First-principles data

Q: What does HISS give for Al₂Ta (space group P4/nmm)?
A: The D(E) averaged from about 0.2 eV below to about 0.2 eV above EF is 0.634 states/eV per atom.

Q: What does PBEsol give for ordered GaP₀.₂Sb₀.₈ (space group Imm2)?
A: The minimum optical phonon frequency ω_min at the Γ point (imaginary modes negative) is 47.60 cm⁻¹, the κl,avg (300 K) is 14.09 W/(m K) and the average κL at room temperature (isotopically pure) is 14.30 W/(m K).

Q: What does LAK give for ZnCoMn₂ (space group P4mm) (at 5 GPa)?
A: The D(E) averaged from about 0.2 eV below to about 0.2 eV above EF is 0.753 states/eV per atom, the avg. Fermi velocity vF is 2.634 10⁵ m/s, the spin polarisation near the Fermi level is -53.56 % and the largest atomic spin magnetic moment is 3.749 μB.

Task: estimate the HISS result for aluminum orthoniobate (space group Pnc2).
Answer: calculated minimum direct band gap 5.909 eV